MgCd5Se6 (C222) / HSE06 / theoretical lowest direct band-gap energy E_dir 1.818 eV / harmonic average of the effective mass of holes over crystal directions 0.313 m_e
AlYLaMg (P-43m, #215) / PBEsol / polycrystalline P-wave velocity 4.401 km s⁻¹ / polycrystalline shear wave velocity 2.518 km s⁻¹ / Debye temperature from elastic constants 280.3 K
Fe5B2Pb (I4/mcm, #140) / PBEsol / mean atomic volume 11.6 Å³ per atom
Fe4PtMn4 (I4/mmm) / PBEsol+DMFT / maximum long-time d-shell magnetic moment in the paramagnetic phase 3.562 μ_B / instantaneous d-shell moment (maximum over sites) 3.726 μ_B
Co2VTa3 (Fmm2, #42), +1% uniaxial strain parallel to [001] / HSE06 / mean atomic volume 14.6 Å³ per atom
C2H2N6O4 (P21/c, #14), under an applied pressure of 4 GPa / r²SCAN+rVV10 (remark: doubtful) / harmonic average of the effective mass of holes over crystal directions 4.915 m_e
ordered Hg0.5Zn0.5S0.5Se0.5 (P2/m, #10) / PBEsol (remark: without LO-TO splitting) / highest-frequency Γ mode without LO–TO splitting 261 1/cm
PtTiSe2Te2 (P3m1, #156), -3% uniaxial strain parallel to [1-100] / rev-vdW-DF2 / mean atomic volume 24.0 Å³ per atom
Au2KP (I-42d, #122), (001) plane strained biaxially by -1.5% / HSE06 (remark: doubtful) / mean atomic volume 31.1 Å³ per atom
GaZn2AgO4 (Fmm2, #42) / PBEsol (remark: doubtful: it relaxed to a cell whose proportions differ from the given one's by over 8%) / mean atomic volume 12.6 Å³ per atom
Al2B2P3Sb (R3m, #160) / PET-MAD-S 1.6 (machine-learned potential) / elastic stiffness constant C44 51.82 GPa / νH 0.232 / empirically predicted hardness HV 9.598 GPa / polycrystalline P-wave velocity 7.317 km s⁻¹ / polycrystalline shear wave velocity 4.320 km s⁻¹ / Debye temperature from elastic constants 546.9 K
AuPdV2 (P4/mmm, #123), in the unit cell of V2PdCu / HSEsol / elastic stiffness constant C13 257.0 GPa / elastic stiffness constant C33 504.7 GPa / elastic stiffness constant C44 182.4 GPa / νH 0.323